Simulation summary

rev-vdW-DF2 predicts that solid Os(C14H15)(C5Me5) (C14H15 has SMILES Cc1c2c(c(C)[c-]3cccc13)CCC2) (hypothetical molecular crystal, P1̄, primitive cell containing 2 f.u., structure prototype: the Ru analog) (remark: this method missed its lab check on differences between like compounds) has a zero-point energy difference (gas − solid) of -3.3 kJ mol⁻¹.
rev-vdW-DF2 gives the band of the O-H stretch of hydrogen-bonded OH bonded to Si (one mode per cell) at the reacting site after the step O-MoOCl3* + H2O → O-MoOCl2(OH)* + HCl (earlier: MoOCl4 binds at O-H and loses Cl as HCl) on hydroxylated (101) face of α-cristobalite SiO₂ with 4.9 OH nm⁻² present as single silanols (cell covering 1.6 square nanometres) (remark: such values missed their lab check in r2SCAN+rVV10; the product may have lower forms) a harmonic vibrational frequency of 3363 cm^-1.